According to DFT (PBE), Be2Cu [Fd-3m] has an electronic density of states near the Fermi level (within about 0.4 eV) of 0.186 states/eV per atom.
At the DFT (r2SCAN) level, a (10-10) slab of InLaPt [P-62m] (13.2 Å film) shows an electronic density of states near the Fermi level (within about 0.2 eV) of 0.743 states/eV per atom.
According to HSE06@PBE, a (11-20) slab of Mg2SSe [P3m1] (8.3 Å film) has a computed smallest valence-to-conduction band gap at the same k-point of 4.006 eV.
At the DFT (r2SCAN) level, a neutral In monovacancy (V_{In}) (site 1 of 2) in In2N3Sc [Cmc21] (24-atom cell, from the pure elements) (remark: doubtful: it includes the strain energy of another functional's geometry) shows a formation enthalpy of 6.45 eV.
According to DFT (PBE), a (10-10) slab of Pb4S3Se [R-3m] (4.9 Å film) has a surface energy σ of 0.24 J/m2.
At the SevenNet-l3i5 (machine-learned potential) level, a (1 1 0) slab of AgInLi2 [F-43m] (11.5 Å film) shows a surface energy σ of 0.51 J/m2.
At the SevenNet-l3i5 (machine-learned potential) level, AlBi3O6 [R3] shows an average volume per atom of 14.5 Å3/atom.
At the optB88-vdW level, a (0 1 0) slab of GaIn3N4 [Cm] (5.2 Å film) shows a conduction band minimum below the vacuum level of 4.84 eV.
At the r²SCAN+rVV10 level, C2Hf2N3Nb2Ti [Imm2] shows an electronic density of states near the Fermi level (within about 0.4 eV) of 0.385 states/eV per atom.
At the DFT (PBEsol) level, H3NaZn [Pm-3m] shows an electronic density of states near the Fermi level (within about 0.4 eV) of 0.071 states/eV per atom.
According to vdW-DF-cx, a (0 0 1) slab of N3Ta2Ti [I4/mmm] (19.5 Å film) has an electronic density of states near the Fermi level (within about 0.2 eV) of 0.421 states/eV per atom.
According to DFT (PBEsol), a (11-20) slab of As2O6Sr [P-31m] (4.9 Å film) has a conduction band minimum below the vacuum level of 3.39 eV.